Simulation summary

H-covered Si(001)-(2×1) with unrebonded SB step edges, apart from the reacting sites, reaction GeH2(g) → GeH2* (addition to dangling bonds; the Ge atom bridges the two sites) at two neighbouring atoms of a step's edge (bare Si and bare Si), 4.73 nm² slab cell by r2SCAN+rVV10 (remark: this method missed its lab check on barriers; a spin crossing wasn't calculated; no saddle was found; the barrier from the intact adsorbed state is unknown) -> E_act, measured from the start of the reaction coordinate 0.00 eV
methyl-functionalized amorphous SiO2 (model of SiOCH) with 2.8 Si-CH3/nm² and 1.4 OH/nm², reaction O-H* + Si3H8 → O-SiH2(SiH3)* + SiH4, lateral cell area: 1.45 nm² by rev-vdW-DF2//r2SCAN+rVV10 (remark: r2SCAN+rVV10 missed its lab check on barriers; one patch of a glass that a learned potential made; the slab may have a lower form) -> Ea from the adsorbed state 1.75 eV, transition-state energy referenced to the reactants at infinite separation 1.26 eV